Simulation summary

| formula | space group | case | theory | remark | result |
|---|---|---|---|---|---|
| NaMgSbO4 | P-1 | - | r²SCAN | - | calculated direct band gap 3.63 eV |
| HfVMoGa4 | I-4m2 | - | r²SCAN | the magnetic order is undecided | largest atom-resolved magnetic moment 0.84 μ_B; volume magnetization μ0M 0.00 T; abs(P(EF)) 0.0 %; magnetic energy difference ΔE = E_other − EFM (lowest-energy other order) -1 meV per magnetic atom |
| type-B CoSi2 on silicon doped at 2 × 10²⁰ cm⁻³ with aluminum occupying 1/3 of the sites in plane 1 | - | - | GGA-PBEsol | - | work of separation per unit area 3.11 J/m2 |
| CuCr2O7 | C2/c | - | r²SCAN+U | the magnetic order is undecided | total magnetic moment per atom 0.00 μB per atom |
| WC-gated 2.6 nm HfO2 on 0.5 nm SiO2 IL (Y ×1 in cap plane, C ×2 in O plane) | - | - | PBEsol interface line-up with HSE06 oxide band edges | - | effective work function of the gate electrode (Φm,eff) 4.73 eV |
| CsPd2Pb | P4/nmm | (001) surface | r²SCAN+rVV10 | - | E_surf 0.13 J/m2 |
| (10-14)-oriented rhombohedral LaGaO3 surface | R-3c | - | r²SCAN | - | ionization energy 6.43 eV |
| LaCo2As2 | I4/mmm | spin polarization neglected | r²SCAN | - | theoretical density 7.74 g/cm3; cohesive energy 4.53 eV per atom; electronic DOS g(EF) 0.926 per eV per atom |
| LiSb3O8 | Cmmm | - | HSE | - | calculated electronic band gap 2.78 eV |
| ordered Hg0.4Cd0.6Cl2 | R-3m | - | r²SCAN+rVV10 | - | formation energy per atom -1.08 eV per atom |
| CaAl2ThO6 | P21/m | - | r²SCAN | - | atomic volume 10.5 A^3/atom |
| Sc2HfO4I2 | P-3m1 | - | r²SCAN+D4 | - | theoretical density 6.31 g/cm3 |
| Ir7Al | Fm-3m | - | r²SCAN | - | formation energy per atom -0.25 eV per atom |
| NdNiSn2 | Cmmm | - | r²SCAN | - | atomic volume 22.9 A^3/atom |
| (001)-oriented CsLu2In8 surface | P4/mmm | - | GGA-PBE | - | E_surf 0.21 J/m2 |
| PrFeSi3 | I4mm | - | r²SCAN | - | theoretical density 5.61 g/cm3; energy above the lowest-energy combination of other phases 67 meV per atom; electronic DOS g(EF) 0.39 per eV per atom |
| PtSeS | P3m1 | - | r²SCAN+D4 | - | total magnetic moment per atom 0.00 μB per atom |
| LiMgAuSn | F-43m | - | r²SCAN | - | theoretical density 7.92 g/cm3; energy above the lowest-energy combination of other phases 71 meV per atom; cohesive energy 2.91 eV per atom; electronic DOS g(EF) 0.13 per eV per atom |
| MoS2: monolayer MoS2 with 2 Mo and 1 Pd added, structure 6117d0 | - | - | Our DFT code (PBEsol) | - | E_rel (start = 0) 0.47 eV |
| Si: silicon with 3 Si removed, in charge state −2, structure 214ba9 | - | - | Our DFT code (PBEsol) | - | E_rel (start = 0) -1.70 eV |
| KMo2As2 | I4/mmm | no spin | r²SCAN+rVV10 | - | formation energy per atom -0.37 eV per atom |
| K3BN2 | P21/c | - | r²SCAN | - | formation energy per atom -0.57 eV per atom |
| Zn-doped CuInSe2 (10^18 cm⁻³) grown at 600 °C with an anion share of 0.4 and a Cu share of 0.8 | - | - | Our DFT code (r²SCAN) | in holes, at the solubility limit | log10 doping limit (cm⁻³) 20.69 |
| Na2ZnO2 | Ibam | element: Na, temperature: 600, vacancies: 2 | PET-MAD, by classical dynamics | - | log10 partial ionic conductivity of sodium at 600 K with 2% of Na sites unoccupied (MD with a universal ML force field, value or upper bound) -0.11 S/cm; activation energy for Na diffusion with 2% Na vacancies from MD with a universal potential 0.09 eV |
| InP:Cd ([Cd] = 1×10¹⁴ cm⁻³, ε = +0.52%) | - | - | VASP (r²SCAN) | - | binding energy (BE) 43.0 meV; ⟨r²⟩^(1/2) 2.39 nm; carrier freeze-out temperature 61.4 K |
| TmAgS2 | I41md | - | r²SCAN, with faces that a learned potential relaxed and DFT didn't | - | E_f (5 nm NP, from slabs relaxed by MLIP, not DFT) -1.436 eV per atom |
| NaCl·H2O | Pmma | - | r²SCAN+rVV10 | - | calculated electronic band gap 5.72 eV |
| silicon in +1%-strained Al34Ga10B4N48 | - | - | HSE (32% exact exchange) | - | ΔE_mix (unstrained binary reference) 154 meV per cation |
| sulfur in −1%-strained Al40Ga8N48 | - | - | VASP (PBEsol, Makov-Payne) | - | depth of the (+/−) level -0.297 eV; effective correlation energy U 0.699 eV; E_opt 0.651 eV |
| Dy2NiCu2Ge5 | P4mm | - | a learned potential, which relaxed it where DFT didn't | - | volume of the structure optimised with an ML potential alone 17.19 A^3/atom; ΔEf (MLIP-only relaxation) -0.476 eV per atom; energy above hull after MLIP-only relaxation 103 meV per atom |
| Cu4HfS4 | P-42m | - | HSE06+D3 | - | calculated direct band gap 2.44 eV; theoretical density 5.62 g/cm3; energy above the lowest-energy combination of other phases 115 meV per atom |
| CsRu2P2 | I4/mmm | - | r²SCAN+rVV10 | - | calculated electronic band gap 0.00 eV |